formula & symmetry & method & remark & mixing enthalpy with respect to I4/mcm InGaSe$_2$ and I4/mcm InGaS$_2$ [meV per atom] \\
\hline
Ga$_2$In$_2$SSe$_3$ & Fmm2 & PBEsol & doubtful: the cell and its end members may not have kept one structure & 2.649 \\